{"compound": "amorphous HfO2 with 6.7 OH per nm² after the reaction O-H* + Ru(EtCp)(dmpd) → O-Ru(EtCp)* + Hdmpd", "system": "H2 adsorbed, simulation cell cross-section 1.19 nm²", "method": "r2SCAN+rVV10", "remark": "one patch of a glass that a learned potential made; the reference surface relaxed to a lower form", "adsorption-induced change in cell dipole moment, positive with the positive end outward [e Å]": 0.18, "ΔE_ZPE of adsorption [eV]": 0.15, "entropy change upon adsorption within the harmonic approximation, T = 250 °C, p = 1 bar [J/(mol K)]": -122}
{"compound": "bare (100) face of TiN", "system": "reaction Ru(tmm)(CO)3 → Ru(tmm)(CO)2* + CO* (Ru(tmm)(CO)3 = tricarbonyl(trimethylenemethane)ruthenium) at a full inhibitor layer of pinacolborane (bound by HBpin → HBpin*; 2.2 per nm²), simulation cell cross-section 1.78 nm²", "method": "optB88-vdW//r2SCAN+rVV10", "remark": "not checked against measurements", "energy change of reaction from isolated reactants to adsorbed products [eV]": 0.42}